Q: What does r²SCAN give for Ni5Ir (Amm2)?
A: The nearest-neighbour spacing d(Ni–Ni) is 2.44 angstrom and the nearest-neighbour Ni–Ir distance is 2.54 angstrom.

Task: estimate the r²SCAN result for PdPtZn (Cmmm).
Answer: B0 194 GPa